Q: What does SCAN+rVV10 give for sulfur on the nitrogen site (SN) (site 2 of 6) in ZrHf6CN6 (space group Cm, no. 8) (1 out of 18)?
A: The electronic density of states near the Fermi level (within about 0.4 eV) is 0.277 states/eV per atom.

Q: What does r2SCAN meta-GGA give for vanadium on the lead site (site 2 of 2) in Pb2NiPtO6 (space group R3, no. 146) (1 out of 6) (remark: not the ground state; doubtful: two programs disagree under PBEsol)?
A: The electronic density of states near the Fermi level (within about 0.4 eV) is 0.221 states/eV per atom, the spin polarisation near the Fermi level is -9.49 %, the net spin magnetisation per cell is 5.054 Bohr magnetons and the highest spin magnetic moment among all atomic sites is 1.617 Bohr magnetons.

Q: What does HSE06 hybrid DFT give for beryllium on the tin site (BeSn) in Sn2Ru (space group I4/mcm, no. 140) (1 out of 16)?
A: The electronic density of states near the Fermi level (within about 0.4 eV) is 0.449 states/eV per atom.

Task: estimate the DFT (PBEsol) result for W2P3 (space group C2/m, no. 12).
Answer: electronic density of states near the Fermi level (within about 0.4 eV) 0.359 states/eV per atom

Task: estimate the HSE06 hybrid DFT result for MgAg2Ga5 (space group Pbam).
Answer: electronic density of states near the Fermi level (within about 0.4 eV) 0.283 states/eV per atom

Task: estimate the DFT (PBEsol) result for hafnium on the zirconium site (HfZr) (7-fold site) in Zr5Sb4 (space group P6_3/mcm, no. 193) (Hf doping level: 10%).
Answer: electronic density of states near the Fermi level (within about 0.4 eV) 0.587 states/eV per atom

Task: estimate the r2SCAN meta-GGA result for a neutral zinc-on-palladium antisite (ZnPd) in ZnPd2Sr (space group C2/m, no. 12) (cell size N_atoms = 36).
Answer: electronic density of states near the Fermi level (within about 0.4 eV) 0.337 states/eV per atom

Task: estimate the HSE06 hybrid DFT result for arsenic on the tellurium site (As_Te) (next to 1 Pt and 2 V) in a sheet of V2PtTe6 (1 out of 18).
Answer: electronic density of states near the Fermi level (within about 0.4 eV) 0.228 states/eV per atom, spin polarisation near the Fermi level -1.78 % and highest spin magnetic moment among all atomic sites 2.001 Bohr magnetons

Task: estimate the HSE06 hybrid DFT result for Se substituting for O in IrO2 (space group Pa-3) (1 in 16).
Answer: electronic density of states near the Fermi level (within about 0.4 eV) 0.394 states/eV per atom

Task: estimate the optB88-vdW result for B11 AuTi.
Answer: electronic density of states near the Fermi level (within about 0.4 eV) 0.623 states/eV per atom

Q: What does HSE06 hybrid DFT give for Mo3Se3I (space group R-3, no. 148)?
A: The electronic density of states near the Fermi level (within about 0.4 eV) is 0.402 states/eV per atom.

Task: estimate the r2SCAN meta-GGA result for molybdenum on the tantalum site (MoTa) in FeTaSi (space group Pnma, no. 62) (1 out of 8).
Answer: electronic density of states near the Fermi level (within about 0.4 eV) 0.628 states/eV per atom

Q: What does r2SCAN meta-GGA give for Zr3CN2 (space group P-6m2)?
A: The electronic density of states near the Fermi level (within about 0.4 eV) is 0.251 states/eV per atom.

Task: estimate the r2SCAN meta-GGA result for tantalum on the titanium site (TaTi) (site 1 of 4) in Mo3Ti5 (space group Pmm2, no. 25) (1 out of 20).
Answer: electronic density of states near the Fermi level (within about 0.4 eV) 1.321 states/eV per atom

Task: estimate the OFR2 result for Ir6ZrHf (space group P4/mmm, no. 123).
Answer: electronic density of states near the Fermi level (within about 0.4 eV) 0.750 states/eV per atom

Task: estimate the r2SCAN+SOC result for copper on the gold site (CuAu) (site 1 of 2) in Au4LaBa (space group I-4m2, no. 119) (1 out of 20).
Answer: electronic density of states near the Fermi level (within about 0.4 eV) 0.516 states/eV per atom

Task: estimate the r2SCAN+rVV10 result for iron on the nickel site (FeNi) (site 3 of 4) in GaNi9Sc2 (space group P4/mmm, no. 123) (1 out of 36).
Answer: electronic density of states near the Fermi level (within about 0.4 eV) 0.597 states/eV per atom, spin polarisation near the Fermi level -54.55 %, net spin magnetisation per cell 10.68 Bohr magnetons and highest spin magnetic moment among all atomic sites 3.024 Bohr magnetons

Q: What does MS0 give for ReTa3S6Se2 (space group Cm, no. 8)?
A: The electronic density of states near the Fermi level (within about 0.4 eV) is 0.340 states/eV per atom.

Q: What does r2SCAN meta-GGA give for IrRu5Ti8 (space group P1, no. 1) (remark: doubtful: the average over energy may be far from the value at the Fermi level itself, and can even change the other way)?
A: The electronic density of states near the Fermi level (within about 0.4 eV) is 0.631 states/eV per atom.

Q: What does DFT (PBEsol) give for a neutral Ru vacancy in La5Ru2Au (space group Fmmm) (32-atom cell)?
A: The electronic density of states near the Fermi level (within about 0.4 eV) is 1.024 states/eV per atom.

Task: estimate the DFT (PBEsol) result for cadmium on the silver site (CdAg) in Ag2LaMg (space group P6_3/mmc, no. 194) (1 out of 16).
Answer: electronic density of states near the Fermi level (within about 0.4 eV) 0.707 states/eV per atom

Q: What does HSE06 hybrid DFT give for sodium on the calcium site (NaCa) (8-fold site) in GaIr2Ca2Si (space group P4mm, no. 99) (1 out of 8)?
A: The electronic density of states near the Fermi level (within about 0.4 eV) is 0.298 states/eV per atom.

Q: What does HSE06 hybrid DFT give for Co2YGe2 (space group Cmme, no. 67)?
A: The electronic density of states near the Fermi level (within about 0.4 eV) is 0.458 states/eV per atom.

Q: What does r2SCAN+rVV10 give for silver on the ruthenium site (AgRu) in Ru2B3 (space group P6_3/mmc, no. 194) (1 out of 16)?
A: The electronic density of states near the Fermi level (within about 0.4 eV) is 0.215 states/eV per atom.

Task: estimate the r2SCAN+rVV10 result for neutral boron in an interstitial position (B_i) in Rh2MnZr (space group P4/mmm, no. 123) (cell size N_atoms = 32) (remark: not the ground state).
Answer: electronic density of states near the Fermi level (within about 0.4 eV) 0.307 states/eV per atom, spin polarisation near the Fermi level -47.51 %, net spin magnetisation per cell 35.92 Bohr magnetons and highest spin magnetic moment among all atomic sites 4.150 Bohr magnetons

Q: What does r2SCAN meta-GGA give for Se substituting for S in Ag3SF2 (space group C2/m) (1 in 5)?
A: The electronic density of states near the Fermi level (within about 0.4 eV) is 0.241 states/eV per atom.

Task: estimate the r2SCAN meta-GGA result for Ir2HfY (space group Immm, no. 71).
Answer: electronic density of states near the Fermi level (within about 0.4 eV) 0.600 states/eV per atom

Q: What does WC give for Ta4N5 (space group I4/m)?
A: The electronic density of states near the Fermi level (within about 0.4 eV) is 0.199 states/eV per atom.

Task: estimate the SOGGA result for a neutral vacant nitrogen site (VN) in FeSr3N3 (space group P6_3/m, no. 176) (cell size N_atoms = 28).
Answer: electronic density of states near the Fermi level (within about 0.4 eV) 0.358 states/eV per atom, spin polarisation near the Fermi level -3.78 %, net spin magnetisation per cell 0.190 Bohr magnetons and highest spin magnetic moment among all atomic sites 2.310 Bohr magnetons

Task: estimate the WC result for Nb4C2SiSn (space group P-6m2, no. 187).
Answer: electronic density of states near the Fermi level (within about 0.4 eV) 0.477 states/eV per atom

Q: What does r2SCAN-L give for Sr2TaRuO6 (space group Fm-3m)?
A: The electronic density of states near the Fermi level (within about 0.4 eV) is 0.324 states/eV per atom, the spin polarisation near the Fermi level is -63.56 % and the highest spin magnetic moment among all atomic sites is 0.759 Bohr magnetons.

Task: estimate the HSE06 hybrid DFT result for Zn4CaGe3 (space group P4/mmm, no. 123).
Answer: electronic density of states near the Fermi level (within about 0.4 eV) 0.140 states/eV per atom